DFT results

crystal & case & functional & remark & optical permittivity perpendicular to c & optical permittivity along c \\
\hline
wurtzite ZnO containing 25 at.% cadmium relative to total cations & (0001) film, ε_xx = ε_yy = 0%, single SQS cell (Zn36Cd12O48) & r2SCAN & the same calculation in r2SCAN+rVV10 missed its lab check & 4.95 & 4.97 \\
Na/B co-substituted wurtzite ZnO with cation-site fractions of 25% Na and 25% B & zero stress, one Zn24Na12B12O48 special quasirandom structure (SQS) & r²SCAN+rVV10 & this method missed its lab check & 3.29 & 3.27 \\
wurtzite ZnO with Cd on 8.33% of the cation sites & (0001) film at +3% biaxial strain, one quasi-random Zn44Cd4O48 cell & PBEsol & the same calculation in r2SCAN+rVV10 missed its lab check; the gap is narrow, which makes responses unsure & 5.72 & 5.58 \\